Simulation summary

At the HSE06 on r²SCAN geometries level, an O atom (neighbours Ga at 1.88 Å (which has 5 O), Ga at 1.92 Å (5 O), In at 2.29 Å (6 O); 2.6 Å from the defect) at interstitial H (charge -1; as H on metal; nearest metals Ga at 1.6 Å, Zn at 2.5 Å, Zn at 2.8 Å, Ga at 3.1 Å and Ga at 3.2 Å) in a-InGaZnO4 model prepared by cooling at 270 K/ps (remark: such values missed their lab check; a learned potential made the glass; usually not the lowest form at this charge) shows a C_Q(¹⁷O) of -4.41 MHz and an asymmetry parameter of the nuclear quadrupole interaction of 0.82.